First-principles data

Calculations on BaCaSe2 (R-3m) with r2SCAN+rVV10 yield a quadrupole coupling size (Ca) of 0.562 MHz, a highest NQR line (Ca) of 0.121 MHz, a field gradient Vzz (Se) of -0.63 ×10²¹ V/m² and a field gradient's asymmetry (Se) of 0.00.
With r2SCAN+rVV10, we obtain for C9H14GdN3O10 (P-1) a mean field temperature of 1.5 K, a Curie Weiss temperature of 1.5 K and a magnon bandwidth of 0.22 meV.
Calculations on KPa2S3 (P63/mmc) with DFT-HSE06 yield a calculated band gap of 0.00 eV.
With DFT-r2SCAN, we obtain for Sr2CaRh4As3 (P-4m2) a reflectance (450 nm) of 41 %, a reflectance (550 nm) of 47 %, a reflectance (633 nm) of 46 % and a reflectance (650 nm) of 45 %.
With DFT-r2SCAN, we obtain for Mo2Ni3Ge (P63/mmc) a plasma frequency of 1.95 eV, a rms Fermi velocity of 1.60 ×10⁵ m/s, a resistivity times mean free path of 22.6 ×10⁻¹⁶ Ω m², a lowest plasma frequency of 1.90 eV, a highest plasma frequency of 2.05 eV and a resistivity times mean free path along best axis of 22.3 ×10⁻¹⁶ Ω m².
Calculations on In3Ga4 (I4/mmm) with DFT-r2SCAN yield a unscreened plasma energy of free electrons of 9.93 eV, a least unscreened plasma energy over polarisations of 8.47 eV, a lowest plasmon of 12.23 eV, a plasmonic quality −ε1/ε2 at 633 nm of 2.9, a sunlight absorbed by an opaque piece of 8 % and a daylight through a 10 nm film of 11 %.
Calculations on La2MgBi (P4/mmm) with r2SCAN+rVV10 yield a calculated band gap of 0.00 eV.
Calculations on Ag2Au5Al (Pbam) with DFT-r2SCAN yield a states at the Fermi level per eV per atom of its element (Ag 4d) of 0.056, a states at the Fermi level per eV per atom of its element (Au 5d) of 0.082 and a states at the Fermi level per eV per atom of its element (Al 3p) of 0.45.
With DFT-r2SCAN, we obtain for Ba2Pd6CuSb (C2/m) a mean Bader charge (Ba) of 1.33 e, a mean Bader charge (Pd) of -0.48 e, a mean Bader charge (Cu) of -0.03 e and a mean Bader charge (Sb) of 0.23 e.
Calculations on TiSi (titanium monosilicide) (Cmcm) with DFT-r2SCAN yield an interband ε2 (0.5 eV) of 65, an interband ε2 (0.75 eV) of 50, an interband ε2 (1 eV) of 37, an interband ε2 (1.25 eV) of 29, an interband ε2 (1.5 eV) of 23 and an interband ε2 (2 eV) of 17.
With r2SCAN+U shifted to the HSE06 gap, we obtain for KU(PO4)2 (R-3) a refractive index at 589 nm (across c) of 1.76 and a refractive index at 589 nm (along c) of 1.79.
With DFT-r2SCAN, we obtain for Mg4In4Sn5 (I4/m) an electrons per atom (filled shells, Sn 5p) of 2.8 and a band centre from the Fermi level (filled shells, Sn 5p) of -3.11 eV.
Calculations on V2W7 (P-3m1) with DFT-r2SCAN yield a states at the Fermi level of 0.38 per eV per atom.
Calculations on LuRh3B (Pm-3m) with DFT-r2SCAN yield a magnetisation of 0.072 T and a spin polarisation at Fermi level of 7 %.
Calculations on Rb2LuCuCl6 (Fm-3m) with r2SCAN+rVV10 yield a distance to the next valence band of 0.00 eV.
Calculations on Y3RuIn3Si2 (P-62m) with DFT-r2SCAN yield a colour CIELAB (L*) of 74, a colour CIELAB (a*) of 3, a colour CIELAB (b*) of -6 and a colour CIELAB (C*) of 7.